DFT results

At the harmonic transition-state theory on RPBE//rev-vdW-DF2 level, the reaction Ru(chd)(CO)3* → Ru(CO)3* + chd* on Ru(0001) precovered with 7.5 CO per nm² (1.59 nm² cell, chd: 1,3-cyclohexadiene) (remark: the barrier may be too high, as the path starts above the reactants' lowest state; the path may rise further; only an estimate, as no saddle converged; may be too fast, as any rise to the separated fragments isn't counted) shows a log10(reaction probability per collision from the gas) at 300 °C, site blocking by the layer ignored of -39.1.
At the harmonic transition-state theory on RPBE//rev-vdW-DF2 level, the conversion of adsorbed N₂H₄ to adsorbed NH₂NH plus adsorbed hydrogen on Rh(211) covered beforehand by 1.7 hfac per nm² (1.78 nm² cell, hfac: hexafluoroacetylacetonate) (remark: the layer has a lower arrangement that the search missed; the barrier may be too high, as the path starts above the reactants' lowest state; the layer rearranges into a higher form than its reference, and a lower one may exist; the search may have missed a lower arrangement of the layer; any barrier to entering the layer is left out) shows a log10(reaction probability per collision from the gas) at 300 °C, site blocking by the layer ignored of -5.1.
At the harmonic transition-state theory on optB88-vdW//rev-vdW-DF2 level, the reaction Ni(CH2CHCH2)(Cp)* → Ni(CH2CCH2)(Cp)* + H* on Ni-terminated δ-Ni2Si(100) (axes b < a < c) precovered with 2.9 N(CH3)2 per nm² (1.05 nm² surface supercell) (remark: the same calculation in rev-vdW-DF2 missed its lab check on clean surfaces' barriers; the layer rearranges into a higher form than its reference, and a lower one may exist; may be too fast, as any rise to the separated fragments isn't counted) shows a log10(reaction probability per collision from the gas) at 300 °C, site blocking by the layer ignored of -5.1.
According to harmonic transition-state theory on RPBE//rev-vdW-DF2, the conversion of adsorbed CH₃CH(CH₃)OH to adsorbed CH₃CH(CH₃)O plus adsorbed hydrogen on Ir(111) covered beforehand by 1.9 hfac per nm² (1.61 nm² cell, hfac: hexafluoroacetylacetonate) (remark: any barrier to entering the layer is left out; may be too fast, as any rise to the separated fragments isn't counted) has a log10(reaction probability per collision from the gas) at 300 °C, site blocking by the layer ignored of -15.1.
According to harmonic transition-state theory on r2SCAN+rVV10//rev-vdW-DF2, elimination of one CH₃CH(CH₂)CH₃ ligand from surface-bound Al(CH₃CH(CH₂)CH₃)2(cyclopentadienyl), leaving Al(CH₃CH(CH₂)CH₃)(cyclopentadienyl)* and CH₃CH(CH₂)CH₃* on the Al-terminated (100) face of NiAl (remark: the same calculation in rev-vdW-DF2 missed its lab check on barriers) has a base-10 logarithm of the reactive sticking coefficient at 300 °C of 0.0.
At the harmonic transition-state theory on RPBE//rev-vdW-DF2 level, the reaction SiH3CH3* → CH3* + SiH3* on Si-terminated PtSi(011) (axes b < a < c) precovered with 15.8 Si per nm² (1.58 nm² surface supercell) (remark: the search may have missed a lower arrangement of the layer) shows a base-10 logarithm of the reactive sticking coefficient at 300 °C of -21.8.
According to harmonic transition-state theory on RPBE//rev-vdW-DF2, Al(C₂H₅)₂Cl* dissociation into Al(C₂H₅)Cl* and C₂H₅* on the Al/Ir-terminated IrAl(110) surface has a base-10 logarithm of the reactive sticking coefficient at 300 °C of -0.7.
According to harmonic transition-state theory on RPBE//rev-vdW-DF2, the reaction HCOOH* → HCO* + OH* on Mo(110) precovered with 1.8 CH2CHCHCH2 per nm² (1.12 nm² cell) (remark: the layer has a lower arrangement that the search missed; any barrier to entering the layer is left out) has a log10(reaction probability per collision from the gas) at 300 °C, site blocking by the layer ignored of -1.2.
According to harmonic transition-state theory on optB88-vdW//rev-vdW-DF2, the reaction SiH3Cl* → SiH2Cl* + H* on Si-terminated tetragonal MoSi2(112) precovered with 9.7 CO per nm² (1.24 nm² cell) (remark: the same calculation in rev-vdW-DF2 missed its lab check on clean surfaces' barriers; the layer has a lower arrangement that the search missed; the surface itself rearranges; counts from the reactant's rearranged layer; the top may be too high, as its layer is in a higher form than the reactant's; may include a further rebuilding of the surface) has a log10(reaction probability per collision from the gas) at 300 °C, site blocking by the layer ignored of -19.2.
According to harmonic transition-state theory on optB88-vdW//rev-vdW-DF2, the reaction Al(N(CH3)2)3* → Al(N(CH3)2)2* + N(CH3)2* on Al-terminated θ-CuAl2(001) precovered with 2.2 hfac per nm² (1.83 nm² cell, hfac: hexafluoroacetylacetonate) (remark: the same calculation in rev-vdW-DF2 missed its lab check on clean surfaces' barriers; the layer has a lower arrangement that the search missed; the surface itself rearranges; the layer rearranges into a higher form than its reference, and a lower one may exist; the search may have missed a lower arrangement of the layer; may be too fast, as any rise to the separated fragments isn't counted) has a log10(reaction probability per collision from the gas) at 300 °C, site blocking by the layer ignored of -9.7.
At the harmonic transition-state theory on RPBE//rev-vdW-DF2 level, the reaction SiH3N(CH3)2* → N(CH3)2* + SiH3* on Si-terminated CoSi2(111) precovered with 3.4 (EtCp) per nm² (1.49 nm² surface supercell) (remark: the layer has a lower arrangement that the search missed; may be too fast, as any rise to the separated fragments isn't counted) shows a log10(reaction probability per collision from the gas) at 300 °C, site blocking by the layer ignored of -32.8.
At the harmonic transition-state theory on rev-vdW-DF2 level, Si₃H₈(ad) → SiH₃SiHSiH₃(ad) + H(ad) on NiSi(111) (Ni/Si-terminated) with dmap precoverage 1.9 nm⁻² (1.54 nm² cell, dmap: 1-dimethylamino-2-propoxide) (remark: this method missed its lab check on clean surfaces' barriers; the layer has a lower arrangement that the search missed; any barrier to entering the layer is left out) shows a log10(reaction probability per collision from the gas) at 300 °C, site blocking by the layer ignored of -1.0.
At the harmonic transition-state theory on r2SCAN+rVV10//rev-vdW-DF2 level, TiF₄* → TiF₃* + F* on Al-terminated Al₃Ti(110) with 15.0 F nm⁻² preadsorbed (1.4 nm² surface supercell) (remark: the same calculation in rev-vdW-DF2 missed its lab check on clean surfaces' barriers; the layer has a lower arrangement that the search missed; the surface itself rearranges; the layer rearranges into a higher form than its reference, and a lower one may exist; may include a further rebuilding of the surface; a lower path, on which other bonds change too, may exist; only an estimate, as no saddle converged; may be too fast, as any rise to the separated fragments isn't counted) shows a log10(reaction probability per collision from the gas) at 300 °C, site blocking by the layer ignored of -22.8.
At the harmonic transition-state theory on RPBE//rev-vdW-DF2 level, the reaction Ti(CH3)2Cp2* → Ti(cyclo[CCHCHCHCH])(CH3)2(Cp)* + H* on Si-terminated C54-TiSi2(111) precovered with 13.2 H per nm² (1.82 nm² surface supercell) (remark: the layer has a lower arrangement that the search missed; the surface itself rearranges; counts from the reactant's rearranged layer; the top may be too high, as its layer is in a higher form than the reactant's; the search may have missed a lower arrangement of the layer; may include a further rebuilding of the surface; may be too fast, as any rise to the separated fragments isn't counted) shows a log10(reaction probability per collision from the gas) at 300 °C, site blocking by the layer ignored of -26.1.
At the harmonic transition-state theory on RPBE//rev-vdW-DF2 level, the reaction SiH3Cl* → SiH3* + Cl* on Si-terminated tetragonal WSi2(112) precovered with 8.0 Cl per nm² (1.24 nm² cell) (remark: the layer has a lower arrangement that the search missed; the surface itself rearranges; may include a further rebuilding of the surface) shows a log10(reaction probability per collision from the gas) at 300 °C, site blocking by the layer ignored of -35.4.
At the harmonic transition-state theory on rev-vdW-DF2 level, the reaction SiH2Cl2* → SiH2Cl* + Cl* on Si-terminated NbSi2(10-12) precovered with 16.3 F per nm² (1.53 nm² cell) (remark: this method missed its lab check on clean surfaces' barriers; the layer has a lower arrangement that the search missed; the barrier may be far too high, as the path may not begin at the reactant's lowest pose; the surface itself rearranges; counts from the reactant's rearranged layer; the top may be too high, as its layer is in a higher form than the reactant's; may include a further rebuilding of the surface) shows a log10(reaction probability per collision from the gas) at 300 °C, site blocking by the layer ignored of -49.0.
At the harmonic transition-state theory on rev-vdW-DF2 level, SiCl₄* ⟶ SiCl₃* + Cl* on a 19.1 nm⁻² Ir-precovered, Si-terminated IrSi(011) surface (b < a < c) (1.57 nm² surface supercell) (remark: this method missed its lab check on clean surfaces' barriers; may be too fast, as any rise to the separated fragments isn't counted) shows a base-10 logarithm of the reactive sticking coefficient at 300 °C of -0.5.
At the harmonic transition-state theory on RPBE//rev-vdW-DF2 level, Al(C₂H₅)₃* → Al(C₂H₅)₂* + C₂H₅* on C₂H₅-precovered (4.4 nm⁻²) Al/Co-terminated CoAl(110) (0.91 nm² surface supercell) (remark: the layer rearranges into a higher form than its reference, and a lower one may exist; getting through the layer probably has a higher barrier; may be too fast, as any rise to the separated fragments isn't counted) shows a log10(reaction probability per collision from the gas) at 300 °C, site blocking by the layer ignored of -29.0.
At the harmonic transition-state theory on RPBE//rev-vdW-DF2 level, *SiCl₃OH decomposition to *SiCl₃ + *OH over the Si-terminated (110) facet of Mo₃Si already covered by 11.8 O adatoms per nm² (1.35 nm² surface supercell) (remark: the layer has a lower arrangement that the search missed; the surface itself rearranges; only an estimate, as no saddle converged) shows a log10(reaction probability per collision from the gas) at 300 °C, site blocking by the layer ignored of -26.8.